Task: estimate the LDA result for orthorhombic CoPtMn (Imm2, #44) (remark: doubtful: it includes the strain energy of another functional's geometry).
Answer: formation energy from the elements 0.0 eV atom⁻¹

Q: What does BLYP give for hexagonal ZrTiSi (P-62m, #189)?
A: The formation energy from the elements is -0.7 eV atom⁻¹.

Task: estimate the GGA-PBEsol result for tetragonal Pd2PtAl (P4/mmm, #123).
Answer: elastic constant C13 189.2 GPa, elastic constant C33 248.4 GPa, elastic constant C44 101.0 GPa, Drude ħω_p (rms average over x, y and z) 6.643 eV, intraband plasma frequency ωp (E ∥ ab) 6.827 eV and ωp ∥ c 6.259 eV

Task: estimate the r²SCAN result for NbRuMo2 (F-43m).
Answer: ρ_calc 10.23 g/cm3, average distance from each atom to its closest neighbor 2.730 Å, lattice parameter along the a axis 6.304 Å and ⟨d⟩ from the Ru site to its 8 NNs 2.730 Å